First-principles data

When CoAgAl (100) [No. 107] (8.7-Å-thick slab) is calculated with r²SCAN, the work function is 4.19 eV.
We ran r2SCANh on InAl4Sb5 [No. 44] and found that its median energy of the optical transitions is 4.316 eV.
We ran PBEsol+DMFT on FePt (100) [No. 12] (13.0-Å-thick slab) and found that its largest lasting moment of a d shell in the paramagnet is 2.783 μB and its largest instantaneous moment of a d shell is 2.949 μB.
When Cu2ZnBr4 (101) [No. 121] (10.0-Å-thick slab) is calculated with HSE, the calculated band gap is 3.28 eV.
When InGa6P2As5 [No. 8] is calculated with HSE, the calculated widest gap near the Fermi level is 1.490 eV and the calculated gap between filled and empty levels is 1.490 eV.
We ran r²SCAN on Ag-site Ca in AgBC4N4 [No. 215] (1 of 4 replaced) and found that its net spin moment of the cell is 1 μB and its largest spin moment on one atom is 0.055 μB.
We ran AM05 on a neutral P-site vacancy (site 2 of 5) in In3Al3P5As [No. 1] (24-atom simulation cell, with respect to the elemental phases) (remark: doubtful: it includes the strain energy of another functional's geometry) and found that its formation energy is 2.93 eV.
We ran SOGGA on a neutral Cu-site vacancy in Sr2Cu [No. 12] (in the copper-rich limit, using a cell of 36 atoms) (remark: doubtful: it includes the strain energy of another functional's geometry) and found that its formation energy is 0.44 eV.
When Ti7WO16 [No. 1] is calculated with r²SCAN, the net magnetic moment is 0.08 μB per atom.
We ran r²SCAN on B5As3Sb2 (100) [No. 5] (15.7-Å-thick slab) and found that its mean distance to the nearest neighbour is 2.040 Å, its distance between the film's outermost nuclei is 15.20 Å and its shortest distance between two atoms is 1.595 Å.
When Sr2Au2PAs (11-20) [No. 187] (8.8-Å-thick slab) is calculated with r²SCAN, the surface energy is 0.82 J/m².
We ran r²SCAN on BaHfP2O8 [C2/m] and found that its calculated widest gap near the Fermi level is 5.622 eV and its calculated gap between filled and empty levels is 5.622 eV.
We ran PBEsol+SOC on Zr3TiVAg [No. 139] (remark: doubtful) and found that its net magnetic moment is 0.07 μB per atom.
When a neutral Ge-site vacancy (site 3 of 3) in SnGe7 [No. 146] (simulation box of 32 atoms) is calculated with LDA, the density of states within about 0.4 eV of the Fermi level is 0.270 states/eV per atom.
When a thin (100)-oriented layer of Pd4AgSn (ca. 8 Å thick, in the ordered crystal's own setting) is calculated with HSE, the density of states within about 0.2 eV of the Fermi level is 0.301 states/eV per atom.
When Ti-site Lu (11-fold site) in Ti2Sn [No. 194] (dopant: Lu, 4.17%) is calculated with r²SCAN (remark: doubtful: the average over energy may be far from the value at the Fermi level itself, and can even change the other way), the density of states within about 0.4 eV of the Fermi level is 0.815 states/eV per atom.